Compound & Symmetry & System & expt. & Theory & Remark & Result \\
\hline
Mg$_{3}$Zn$_{4}$O$_{7}$ & R3m & - & - & HSE06 & - & calculated min. direct gap 2.993 eV \\
A15 Fe & Pm-3n & - & Fe (phase not stated): density 7900 kg/m³ (100 K) & r2SCAN & - & lattice parameter a 4.578 Å; ρ 7.733 g/cc; mean nearest-neighbour distance 2.356 Å \\
AuBa$_2$N & R3m & - & - & mTASK & - & m$_{e}$* 0.45 m0 \\
Mg$_{2}$SiO$_{4}$ & Cmc2$_{1}$ & -1.2% biaxial strain in the (001) plane & unstrained Mg2SiO4 (olivine): refractive index 1.651 (at 589 nm, mean index) & PBEsol & - & lowest optical phonon frequency at Γ (imaginary shown as negative) 103.3 1/cm; relative permittivity ε$_{r}$ (electronic contribution, averaged over directions) 3.303; long-wavelength index of refraction (isotropic average) 1.817 \\
Y2RuCo3 & R-3m & - & - & PBEsol & - & elastic stiffness c13 115.0 GPa; elastic stiffness c33 195.3 GPa; elastic stiffness c44 43.81 GPa; maximum atom-resolved spin moment 0.765 Bohr magnetons; Poisson's ratio (Voigt–Reuss–Hill average) 0.365; polycrystalline longitudinal sound velocity 4.850 km/s \\
BaTiF$_{6}$ & R-3m & - & - & HSE06+BSE & - & E$_{B}$ of the lowest-lying direct exciton 3.022 eV; lowest dipole-allowed exciton energy 4.464 eV; refractive index at 589 nm including excitonic effects 1.703 \\
YScSe2 & R-3m & - & - & PBEsol & - & electronic density of states near the Fermi level (within about 0.2 eV) 0.554 states/eV per atom; mean Fermi velocity ⟨v$_{F}$⟩ 6.264 10⁵ m/s; shear modulus (VRH average) 38.76 GPa; Hill Young's modulus E$_{H}$ 101.5 GPa; elastic stiffness c11 139.3 GPa; elastic stiffness c12 48.73 GPa \\
Ti$_{2}$Ni$_{5}$Pd & C222 & - & - & LAK & doubtful: it includes the strain energy of another functional's geometry & enthalpy of formation -0.27 eV/atom \\
Al$_{2}$BPAs$_{2}$ & P3m1 & at 9 GPa & - & PBEsol & - & average volume per atom 17.4 Å³ per atom \\
TiCuZnCd & Pmmm & - & - & PBEsol & - & lowest optical phonon frequency at Γ (imaginary shown as negative) 50.15 1/cm \\
B$_{4}$P$_{2}$BiSb & P-4m2 & - & - & PBEsol+D3 & without LO-TO splitting & ω$_{max}$(Γ) 716 1/cm \\
Ni$_{2}$SnSb & R-3m & on the lattice of Au2SnSb & - & PBEsol & - & electronic density of states near the Fermi level (within about 0.2 eV) 0.703 states/eV per atom; mean Fermi velocity ⟨v$_{F}$⟩ 5.196 10⁵ m/s \\
Cs$_{2}$GeF$_{2}$Cl$_{4}$ & I4/mmm & +1% biaxial strain in the (001) plane & - & HSE06+BSE & - & E$_{B}$ of the lowest-lying direct exciton 1.822 eV; lowest dipole-allowed exciton energy 3.490 eV; refractive index at 589 nm including excitonic effects 1.732 \\
Mg$_{3}$BN$_{3}$ & P4/mmm & started as Pmmm & - & RPA@r²SCAN & - & enthalpy of formation -0.97 eV/atom \\
AgNiP & P4/nmm & - & - & LDA & - & electronic density of states near the Fermi level (within about 0.2 eV) 0.702 states/eV per atom \\
Sc2HfO5 & C2/c & - & - & SevenNet-0 (machine-learned potential) & - & bulk elastic modulus 159 GPa \\
B$_{6}$As$_{3}$PSb$_{2}$ & P1 & - & - & PBEsol & doubtful & ε(0) 10.9 \\
Co$_{2}$GaGe & Fm-3m & +4.5% biaxial strain in the (001) plane & - & PBEsol & - & average volume per atom 12.1 Å³ per atom \\
ZrNb$_{2}$N$_{3}$ & P-6m2 & - & - & GAM & - & enthalpy of formation -0.65 eV/atom \\
Fe$_{6}$Co$_{4}$MnNi & C2/m & - & - & PBEsol & - & net magnetization 2.13 Bohr magnetons per atom \\
Ta2WMoC4 & Amm2 & - & - & PBEsol & without LO-TO splitting & ω$_{max}$(Γ) 707 1/cm \\
Al$_{2}$BiSbO$_{8}$ & Cmmm & - & - & HSE06 & - & calculated min. direct gap 2.408 eV \\
YScF$_{6}$ & Fm-3m & - & - & LDA & - & bulk elastic modulus 95 GPa \\
ordered GaP$_{0.6}$Sb$_{0.4}$ & R3m & - & - & PET-OMAD-S (machine-learned potential) & - & lowest optical phonon frequency at Γ (imaginary shown as negative) 37.23 1/cm \\